DFT results

rhombohedral perovskite lanthanum chromium oxide, tin on the chromium site, 1-in-8 replacement
functional: r²SCAN
remark: doubtful: the moment doesn't fit the electron count, so bands are partly filled on this k-mesh
net spin moment of the cell: 3.407 μB
largest spin moment on one atom: 2.915 μB

GaAl3Sb4 [Cc], Ti substituting for Al (site 1 of 3), 1 in 12
functional: r²SCAN
net spin moment of the cell: 1 μB
largest spin moment on one atom: 0.954 μB

L12 MnPt$_{3}$ [Pm-3m], lithium on the platinum site, 1-in-24 replacement
functional: HSE
remark: doubtful: the cells may be in different spin or electronic states, so their differences needn't come from the stated change
net spin moment of the cell: 37.85 μB

GaAl$_{6}$N$_{7}$ [Imm2], carbon on the nitrogen site (site 1 of 4), dopant: C, 7.14%
functional: optPBE-vdW
net spin moment of the cell: 0.997 μB
largest spin moment on one atom: 0.303 μB

silver aluminum diselenide [P-4m2], tin on the aluminum site, 1-in-8 replacement
functional: LDA
remark: doubtful: the moment doesn't fit the electron count, so bands are partly filled on this k-mesh
net spin moment of the cell: 0.843 μB
largest spin moment on one atom: 0.118 μB

8H-carborundum, oxygen on the carbon site (site 3 of 4), dopant: O, 3.12%
functional: GGA-PBEsol
remark: doubtful: the moment doesn't fit the electron count, so bands are partly filled on this k-mesh
net spin moment of the cell: 0.594 μB
largest spin moment on one atom: 0.047 μB

Ba$_{2}$F$_{2}$BrI [P4mm], neutral barium monovacancy (site 1 of 2), supercell of 24 atoms
functional: r2SCAN+rVV10
net spin moment of the cell: 2 μB
largest spin moment on one atom: 1.043 μB

ZrVAt$_{6}$ [P-31m], neutral zirconium on the astatine site, supercell of 24 atoms
functional: MGGAC
remark: doubtful: the run may have ended in a false, metastable or unconverged electronic or spin state
net spin moment of the cell: 9.995 μB

HgZn$_{4}$S$_{2}$Te$_{3}$ [R3m], neutral tellurium on the mercury site, supercell of 40 atoms
functional: rMS-RPBEl
net spin moment of the cell: 2 μB
largest spin moment on one atom: 0.480 μB

CsMnO$_{6}$At [P312], neutral lithium interstitial, supercell of 27 atoms
functional: PBEsol+SOC
net spin moment of the cell: 7.99 μB
largest spin moment on one atom: 2.457 μB
largest orbital moment on one atom, in size: 0.029 μB

TiSnPt$_{2}$S$_{8}$ [P3m1], phosphorus on the sulfur site (site 5 of 8), 1-in-32 replacement
functional: optPBE-vdW
remark: doubtful
net spin moment of the cell: 0.108 μB
largest spin moment on one atom: 0.013 μB

AgCNS [Pnnm], Ge substituting for N, 1 in 8
functional: GGA-PBEsol
net spin moment of the cell: 1 μB
largest spin moment on one atom: 0.150 μB

RaSrBr$_{4}$ [R-3m], neutral strontium monovacancy, supercell of 24 atoms
functional: r²SCAN
net spin moment of the cell: 2 μB
largest spin moment on one atom: 0.160 μB

Cs$_{2}$TeO$_{2}$F$_{4}$ [C2/m], neutral cesium monovacancy, supercell of 36 atoms
functional: r2SCAN+rVV10
net spin moment of the cell: 1 μB
largest spin moment on one atom: 0.207 μB

BaSr$_{3}$S$_{4}$ [Cmmm], phosphorus on the sulfur site (next to 1 Ba and 5 Sr), 1-in-16 replacement
functional: r2SCAN+D4
net spin moment of the cell: 1 μB
largest spin moment on one atom: 0.667 μB

GaAl$_{6}$PAs$_{6}$ [R3m], neutral arsenic monovacancy (site 2 of 6), supercell of 42 atoms
functional: GGA-PBEsol
remark: doubtful: the moment doesn't fit the electron count, so bands are partly filled on this k-mesh
net spin moment of the cell: 0.753 μB
largest spin moment on one atom: 0.083 μB

Ba$_{2}$VN$_{3}$ [Cmce], germanium on the nitrogen site (site 2 of 3), 1-in-12 replacement
functional: MS2
net spin moment of the cell: 1.001 μB
largest spin moment on one atom: 0.274 μB

SrSi2-type barium silicide, arsenic on the silicon site, 1-in-16 replacement
functional: HSE
remark: doubtful
net spin moment of the cell: 0.500 μB
largest spin moment on one atom: 0.028 μB

SrAsH [P21/m], Si substituting for As, 1 in 16
functional: r²SCAN
net spin moment of the cell: 1 μB
largest spin moment on one atom: 0.067 μB

BiGaO3 [Pmc21], Sn substituting for Bi, 1 in 6
functional: LDA
net spin moment of the cell: 1 μB
largest spin moment on one atom: 0.582 μB

zinc-blende SiGe [F-43m], nickel on the silicon site, 1-in-27 replacement
functional: r2SCAN+rVV10
remark: doubtful
net spin moment of the cell: 0.250 μB
largest spin moment on one atom: 0.092 μB

SrSnGeO$_{5}$ [C2/c], indium on the germanium site, 1-in-4 replacement
functional: r2SCAN+rVV10
net spin moment of the cell: 1 μB
largest spin moment on one atom: 0.252 μB

lithium titanium pyrophosphate [P2$_{1}$], silicon on the phosphorus site (site 2 of 2), 1-in-8 replacement
functional: r²SCAN
net spin moment of the cell: 3 μB
largest spin moment on one atom: 0.691 μB

Cs$_{3}$RbCd$_{2}$Pb$_{2}$ [Pm], indium on the lead site (site 2 of 2), 1-in-8 replacement
functional: r2SCAN+rVV10
net spin moment of the cell: 1 μB
largest spin moment on one atom: 0.133 μB

Sr2TiPbO6 [P21/c], neutral Pb vacancy, 40-atom cell
functional: r²SCAN
net spin moment of the cell: 4 μB
largest spin moment on one atom: 0.772 μB

FeGa3 [P42/mnm], Br substituting for Ga (3-fold site), 1 in 24
functional: vdW-DF-cx
remark: doubtful: the moment doesn't fit the electron count, so bands are partly filled on this k-mesh
net spin moment of the cell: 1.133 μB
largest spin moment on one atom: 0.543 μB

corundum (aluminium oxide), platinum on the aluminum site, 1-in-16 replacement
functional: LDA+U
net spin moment of the cell: 1 μB
largest spin moment on one atom: 0.562 μB

zinc-blende aluminium antimonide, silver on the aluminum site, 1-in-27 replacement
functional: LDA
remark: doubtful: the moment doesn't fit the electron count, so bands are partly filled on this k-mesh
net spin moment of the cell: 0.682 μB
largest spin moment on one atom: 0.084 μB

Ni$_{2}$Mo$_{3}$O$_{8}$ [P6$_{3}$mc], zinc on the nickel site (6-fold site), 1-in-4 replacement
functional: GGA-PBEsol
net spin moment of the cell: 6 μB
largest spin moment on one atom: 1.480 μB

K$_{2}$FeGeTe$_{4}$ [I-42m], neutral iron monovacancy, supercell of 32 atoms
functional: LDA
remark: doubtful: the moment doesn't fit the electron count, so bands are partly filled on this k-mesh
net spin moment of the cell: 13.66 μB
largest spin moment on one atom: 3.232 μB

wurtzite-stannite copper cadmium germanium sulfide [Pmn2$_{1}$], bismuth on the cadmium site, 1-in-4 replacement
functional: GGA-PBEsol
remark: doubtful: the moment doesn't fit the electron count, so bands are partly filled on this k-mesh
net spin moment of the cell: 0.773 μB
largest spin moment on one atom: 0.135 μB

CsHg$_{2}$InTe$_{4}$ [I222], neutral cesium monovacancy, supercell of 32 atoms
functional: LDA
net spin moment of the cell: 0.969 μB
largest spin moment on one atom: 0.104 μB